Simulation summary

Formula	Space group	System	Method	Electronic DOS in a window of about ±0.4 eV centered on the Fermi energy [states/eV per atom]
Sn3InAu4Sr2	P-4m2	Al-on-In substitution, 1 of 4 replaced	HSE12	0.318